Calculated properties

formula & symmetry & system & lab value & functional & remark & static dielectric constant \\
\hline
anatase (titania) & - & - & static permittivity 31 (anatase, average over directions) & PBEsol & - & 48.6 \\
thallium(I) bromide & F4̄3m & - & TlBr (Pm-3m): static permittivity 30.3 (298 K, 10^3 to 10^7 Hz) & PBE & - & 6.7 \\
Mo₂Se₃Te & P3m1 & +0.75% [0001] uniaxial strain & - & PBE+D3(BJ) & doubtful & 16.2 \\
WSTe & R3m & at 2 GPa & - & PBE+D3(BJ) & - & 16.7 \\